We ran HSEsol on the neutral H interstitial in rhombohedral Mg2Y3CrS8 in R-3m (28-atom supercell) and found that its computed widest DOS gap near the Fermi level E_F is 1.631 eV, its computed energy gap between occupied and unoccupied states is 0.000 eV, its net spin magnetisation per cell is 7 μB and its maximum atom-resolved spin moment is 3.443 μB.